We ran RPBE on B diffusion along the Σ5 (310)[001] symmetric tilt grain boundary in bcc Mo (remark: the same calculation in r2SCAN missed its lab check) and found that its energy of the substitutional B above the most stable state of B there is 2.05 eV and its energy of the interstitial B above the most stable state of B there is 0.00 eV.